{"formula": "La3InS6", "sg": "P2_12_12, No. 18", "case": "300 K", "xc": "r²SCAN", "frequency below which heat is carried in 100 nm grains (50%) [cm-1]": 53, "frequency below which heat is carried in 100 nm grains (90%) [cm-1]": 119}
{"formula": "TmCoO3 (thulium cobaltite)", "sg": "Pnma, No. 62", "case": "600 K", "xc": "r2SCAN+U", "frequency below which heat is carried in 100 nm grains (50%) [cm-1]": 82, "frequency below which heat is carried in 100 nm grains (90%) [cm-1]": 330}
{"formula": "Ba2NiIrO6", "sg": "Fm-3m, No. 225", "case": "600 K", "xc": "r2SCAN+U", "frequency below which heat is carried in 100 nm grains (50%) [cm-1]": 80, "frequency below which heat is carried in 100 nm grains (90%) [cm-1]": 170}
{"formula": "CsTi2Cl7", "sg": "P2/c, No. 13", "case": "600 K", "xc": "r2SCAN+U+rVV10", "frequency below which heat is carried in 100 nm grains (50%) [cm-1]": 35, "frequency below which heat is carried in 100 nm grains (90%) [cm-1]": 259}
{"formula": "Cs2NaTlF6", "sg": "Fm-3m, No. 225", "case": "300 K", "xc": "r²SCAN", "frequency below which heat is carried in 100 nm grains (50%) [cm-1]": 39, "frequency below which heat is carried in 100 nm grains (90%) [cm-1]": 159}
{"formula": "CaMn(CO3)2", "sg": "R-3", "case": "at 300 K", "xc": "r2SCAN+U", "frequency below which heat is carried in 100 nm grains (50%) [cm-1]": 93, "frequency below which heat is carried in 100 nm grains (90%) [cm-1]": 216}
{"formula": "YCu3O2(SeO3)2Cl", "sg": "Pmmn", "case": "at 300 K", "xc": "r²SCAN", "frequency below which heat is carried in 100 nm grains (50%) [cm-1]": 133, "frequency below which heat is carried in 100 nm grains (90%) [cm-1]": 368}
{"formula": "Ba2CrWO6", "sg": "I4/mmm, No. 139", "case": "600 K", "xc": "r2SCAN+U", "frequency below which heat is carried in 100 nm grains (50%) [cm-1]": 85, "frequency below which heat is carried in 100 nm grains (90%) [cm-1]": 345}